[DFT (r2SCAN)] hafnium copper silicide (Hf4CuSi4) [#12], (100) slab: surface energy γ = 2.08 J m⁻²
[r2SCAN+rVV10] Al3Ca2FO6 [#2], (10-1) slab: surface energy γ = 1.01 J m⁻²
[DFT (r2SCAN)] Sr7In3N2 [Cmmm], (110) surface: surface energy γ = 0.61 J m⁻²
[DFT (r2SCAN)] PdCu5Al2 [P-4m2], (113) surface: surface energy γ = 1.63 J m⁻²